Computed values

Calculations on Cs2Nd2PaSe6 (cesium neodymium protactinium selenide) [C2/m, No. 12] with HSE06 (remark: 4f levels left out) yield a calculated band gap of 2.02 eV.
Calculations on Ti4W2Ge3C3 [C2/c, No. 15] with r2SCAN yield an electrons per atom (filled shells, Ti 3d) of 2.9, a band centre from the Fermi level (filled shells, Ti 3d) of -2.89 eV, an electrons per atom (filled shells, W 5d) of 4.9, a band centre from the Fermi level (filled shells, W 5d) of -3.83 eV, an electrons per atom (filled shells, Ge 4s) of 1.4 and a band centre from the Fermi level (filled shells, Ge 4s) of -9.12 eV.
Calculations on Ru6Al5As (ruthenium aluminum arsenide) [Immm, No. 71] with r2SCAN yield a nearest neighbours (Ru–As) of 2.53 Å and a nearest neighbours (Ru–Al) of 2.55 Å.
With r2SCAN+U+rVV10, we obtain for K3Na3VCl8 (potassium sodium vanadium chloride) [R-3m, No. 166] a magnetic moment of 0.20 μB per atom.
Calculations on RbHfSe2F [P21/m, No. 11] with HSE06 yield a calculated band gap of 2.15 eV.
With r2SCAN+rVV10, we obtain for CsCmS2 [R-3m, No. 166] a mean Bader basin volume (Cs) of 35.8 Å³, a mean Bader basin volume (Cm) of 19.9 Å³ and a mean Bader basin volume (S) of 31.9 Å³.
Calculations on FrK2Ho(PO4)2 [P-3m1] with r2SCAN shifted to the HSE06 gap yield a refractive index at long wavelengths of 1.65, an electronic permittivity of 2.71, a refractive index at 589 nm of 1.66, a birefringence at long wavelengths of 0.002, a birefringence at 589 nm of 0.003 and a Abbe number of 67.
With r2SCAN, we obtain for intermetallic Y3Ir8Cu [R3m, No. 160] a calculated band gap of 0.00 eV.
Calculations on SrRh4B4 (strontium rhodium boride) [P42/n, No. 86] with r2SCAN (remark: metallic, and in good metals electrons carry most of the heat) yield a bulk over shear modulus of 2.36, a longitudinal sound speed of 6.36 km/s, a transverse sound speed of 3.31 km/s, a mean sound speed of 3.70 km/s, a Debye temperature of 472 K and a minimum lattice thermal conductivity of 1.3 W/(m K).
Calculations on FrMnCmSe3 [Cmcm, No. 63] with r2SCAN+rVV10 yield a sizes of spin moments (with spin-orbit coupling, Mn) of 4.15 μB and a sizes of spin moments (with spin-orbit coupling, Cm) of 6.57 μB.
Calculations on Y4PtS2 [Cmcm] with r2SCAN yield a log moment slope with log volume of 1.80 and a hydrostatic bulk modulus of 81.9 GPa.
With r2SCAN+U, we obtain for NaMn7O12 [Im-3] a nearest neighbours (Mn–O) of 1.92 Å and a nearest neighbours (Na–O) of 2.65 Å.